Computed values

orthorhombic CuMg2GaS4 (Pmn21, #31) was studied in r2SCAN+rVV10, where its shear modulus equals 25 GPa and its modulus of elasticity in tension equals 68 GPa.